Simulation summary

compound, symmetry, case, theory, remark, result
VSi2, "I4/mmm, #139", cell parameters taken from MoSi2, r²SCAN, -, density of states N(E) averaged over approximately EF ± 0.2 eV 0.410 states/eV per atom
Ti2GaAl, P4/mmm, "+4.5% uniaxial strain along [110], other dimensions held", rVV10, -, density of states N(E) averaged over approximately EF ± 0.2 eV 0.878 states/eV per atom; mean magnitude of the group velocity on the Fermi surface 3.341 10⁵ m/s
In2NSb, "P3m1, #156", -, PBEsol, doubtful, density of states N(E) averaged over approximately EF ± 0.2 eV 0.280 states/eV per atom; mean magnitude of the group velocity on the Fermi surface 7.680 10⁵ m/s
MgCu4O5, "I-4, #82", -, PBE, -, density of states N(E) averaged over approximately EF ± 0.2 eV 0.927 states/eV per atom
TaTiSi2, "Cmmm, #65", -, r²SCAN, -, density of states N(E) averaged over approximately EF ± 0.2 eV 0.482 states/eV per atom
Cu, -, -, r²SCAN, -, density of states N(E) averaged over approximately EF ± 0.2 eV 0.284 states/eV per atom; mean magnitude of the group velocity on the Fermi surface 11.50 10⁵ m/s
NbW2Mo, "Pmmm, #47", "-1.5% biaxial strain in (001), no Poisson relaxation", PW91, -, density of states N(E) averaged over approximately EF ± 0.2 eV 0.434 states/eV per atom; mean magnitude of the group velocity on the Fermi surface 7.607 10⁵ m/s
AlTaSi2, R3m, at 8 GPa, PBEsol, -, density of states N(E) averaged over approximately EF ± 0.2 eV 0.494 states/eV per atom; mean magnitude of the group velocity on the Fermi surface 3.633 10⁵ m/s
Ni4GeSi3, "R3, #146", (0001)-plane biaxial strain: +2.4%, LDA, -, density of states N(E) averaged over approximately EF ± 0.2 eV 0.364 states/eV per atom
Ag3In4, "I4/mmm, #139", (001)-plane biaxial strain: -1.5%, PBE+D3(BJ), -, density of states N(E) averaged over approximately EF ± 0.2 eV 0.315 states/eV per atom
MoAg, "Cmmm, #65", -, PBEsol, -, density of states N(E) averaged over approximately EF ± 0.2 eV 0.728 states/eV per atom
ZrTa3Si4, "Pmmm, #47", cell parameters taken from NbTa3Si4, LDA, -, density of states N(E) averaged over approximately EF ± 0.2 eV 0.383 states/eV per atom
PtPdSi2, "Pmn2_1, #31", +1.12% shear deformation between [001] and [100], PBE, -, density of states N(E) averaged over approximately EF ± 0.2 eV 0.230 states/eV per atom
Sr2TiBiO6, P4/mmm, -, LAK, doubtful, density of states N(E) averaged over approximately EF ± 0.2 eV 0.074 states/eV per atom
Zr4TaC5, "I4/mmm, #139", "+1.6% strain along [100], no Poisson relaxation", PBEsol, -, density of states N(E) averaged over approximately EF ± 0.2 eV 0.206 states/eV per atom; strain-induced change in total energy 4.564 meV atom⁻¹; uniaxial stress (tension positive) 7.502 GPa
BaZn2Sn2, "P4/nmm, #129", (001)-plane biaxial strain: +1%, PBEsol, doubtful, density of states N(E) averaged over approximately EF ± 0.2 eV 0.310 states/eV per atom
FeNiO4, -, two-dimensional (2D) nanosheet, PBEsol, -, density of states N(E) averaged over approximately EF ± 0.2 eV 0.360 states/eV per atom; spin polarization around the Fermi energy -100 %; largest atomic spin magnetic moment 1.861 μ_B
RuNbN2, "Pmm2, #25", -, WC, -, density of states N(E) averaged over approximately EF ± 0.2 eV 0.498 states/eV per atom; mean magnitude of the group velocity on the Fermi surface 3.485 10⁵ m/s
CuFeSe2, "P3m1, #156", (0001)-plane biaxial strain: +0.75%, LDA, -, density of states N(E) averaged over approximately EF ± 0.2 eV 1.165 states/eV per atom; mean magnitude of the group velocity on the Fermi surface 1.839 10⁵ m/s; spin polarization around the Fermi energy -40.14 %; largest atomic spin magnetic moment 3.018 μ_B
Hf2TaS3Se3, "P3m1, #156", (0001)-plane biaxial strain: -3.6%, PBE+D3(BJ), -, density of states N(E) averaged over approximately EF ± 0.2 eV 0.311 states/eV per atom; strain-induced change in total energy 30.29 meV atom⁻¹; mean in-plane normal stress in the tension-positive convention -6.212 GPa
TiNbGe2, "Cmmm, #65", +3.6% shear deformation between [010] and [001], PBEsol, -, density of states N(E) averaged over approximately EF ± 0.2 eV 0.541 states/eV per atom; strain-induced change in total energy 2.198 meV atom⁻¹; shearing stress 1.266 GPa
Ba2Au2CS, "P-6m2, #187", cell parameters taken from Ba2Ag2CS, PBEsol, -, density of states N(E) averaged over approximately EF ± 0.2 eV 0.177 states/eV per atom
IrS2, "P6_3/mmc, #194", -, optB88-vdW, -, density of states N(E) averaged over approximately EF ± 0.2 eV 0.798 states/eV per atom
Ru2Ni, P4/nmm, -, PBEsol, -, density of states N(E) averaged over approximately EF ± 0.2 eV 1.231 states/eV per atom